Computed values

At the GGA-PBEsol level, BaEuZn4Si3Ge (Cm) (2 + 2 superlattice) shows an average distance between Eu and its 16 nearest neighbours of 3.279 Å and an average distance between Ba and its 16 nearest neighbours of 3.341 Å.